DFT results

Calculations on NbO(AsO4) in P4/n with r2SCAN meta-GGA (remark: without LO-TO splitting) yield a highest Γ-point phonon frequency of 979 cm-1.
With r2SCAN meta-GGA, we obtain for NaPH₂S₄ in P2₁ a formation energy of -0.5 eV atom⁻¹.
Calculations on BeS2 in Pa-3 with r2SCAN meta-GGA yield an atomic volume of 14 Å³ per atom.
Calculations on Mg₅TaO₃N₃ in Cm with r2SCAN+rVV10 yield an energy above the convex hull of competing phases of 41 meV atom⁻¹.
Calculations on NaSr₂ReO₆ in P2₁/c with r2SCAN meta-GGA yield an atomic volume of 13 Å³ per atom.
Calculations on MgBe₂N₂ in P-3m1 with r2SCAN meta-GGA yield a computed EP at the smallest direct gap of 6.38 eV.
With r2SCAN+D4, we obtain for HgAs2 in P-3m1 a minimum same-k energy spacing between the topmost valence band and the next near the valence band maximum of 0.78 eV, a hole effective mass in the lightest direction of 0.10 m_0, a maximum eigenvalue of the hole effective-mass tensor of 3.05 m_0 and a VB1–VB2 splitting at the VBM of 0.88 eV.
With r2SCAN meta-GGA, we obtain for Ba₂FeTaO₆ in P4/mmm an atomic volume of 13 Å³ per atom.
With r2SCAN+rVV10, we obtain for BaCaNI in R3m an atomic volume of 26 Å³ per atom.
Calculations on WCrCo2B2 in Pmn21 with r2SCAN meta-GGA yield a net spin moment of 0.0 μ_B/atom.
With r2SCAN+rVV10, we obtain for Ca₃Pt₂AuAs₃ in P-6m2 a current spin polarisation (positive for majority spin) of 0.0 %, a r.m.s. velocity on the Fermi surface of 5.64 10⁵ m/s, a lowest intraband plasma frequency over all polarization directions of 0.99 eV, a resistivity scaling figure of merit ρ0 × λ of 19.0 10⁻¹⁶ Ω m², a resistivity × electron MFP, best axis of 13.6 10⁻¹⁶ Ω m² and a ρ × λ (worst-case axis) of 97.6 10⁻¹⁶ Ω m².
Calculations on LiMgNiBe3 in R3m with r2SCAN meta-GGA yield a net spin moment of 0.0 μ_B/atom.